[MS-B86bl] Gd2MnNi2 (Immm): magnetic moment = 2.28 Bohr magnetons per atom
[r2SCAN] ScHfTaO6 (P4_2nm), +4.5% strain along [100], no Poisson relaxation: energy relative to the unstrained structure = 20.40 meV atom⁻¹, uniaxial stress σ (positive in tension) = 11.71 GPa
[LDA] Ag3TiAl4 (P4/mmm), fixed Ag3CoAl4 cell: average DOS within approximately ±0.2 eV of the Fermi level = 0.325 states/eV per atom
[LDA] half-Heusler ScPtSb: V/N = 20.4 Å³/atom
[PBEsol] Ag2SrO2 (C2/c): E_f = -1.17 eV per atom
[MACE-MPA-0 (machine-learned potential)] Mg2HgZnTe2S2 (Fmm2): V/N = 28.6 Å³/atom
[r2SCAN] hexagonal LiO (P63/mmc), +1.6% biaxial strain in the (10-10) plane: c-axis lattice parameter = 7.702 angstrom, ρ_calc = 2.349 g/cm3, mean nearest-neighbor separation = 1.786 angstrom, d_min(Li–first shell) = 1.950 angstrom, first-shell Li bond distance (max.) = 2.153 angstrom, strain component in the direction normal to (10-10) = -0.699 %; vs experiment: unstrained LiO (hexagonal, P63/mmc): c = 7.71 Å, density = 2.31 g/cm³ (298 K)
[PET-MAD-S 1.6 (machine-learned potential)] Au7Sn (Fm-3m): E_f = 0.02 eV per atom
[r2SCAN] scandium monotelluride (ScTe) (P6_3/mmc): average DOS within approximately ±0.2 eV of the Fermi level = 0.596 states/eV per atom
[AK13] LiFeF6 (R-3), fixed LiOsF6 cell: magnetic moment = 0.38 Bohr magnetons per atom
[PBEsol] NaScCdCl6 (P3) (remark: doubtful: the cell is unstable against strain in DFT): second-order elastic constant C11 = 19.85 GPa, second-order elastic constant C12 = 35.23 GPa, second-order elastic constant C13 = 27.41 GPa, second-order elastic constant C33 = 89.23 GPa, second-order elastic constant C44 = 16.14 GPa
[PBEsol] ZnHgO2 (C2/c), -4.5% (001) biaxial strain, out-of-plane dimension fixed (remark: without LO-TO splitting): ω_max(Γ) = 696 cm^-1
[r2SCAN] PbSi2Ge3 (P3m1), fixed SnSi2Ge3 cell (remark: without LO-TO splitting): ω_max(Γ) = 397 cm^-1
[AM05] SrCaAgSb (F-43m): V/N = 28.1 Å³/atom
[r²SCAN+D3(BJ)] RhCuTe4 (P2/m), under uniaxial strain of +0.8% in the [100] direction: V/N = 24.8 Å³/atom
[HSE06] LiCuAl2S4 (I-4), on the lattice of LiCuAl2Se4: computed bandgap energy = 3.13 eV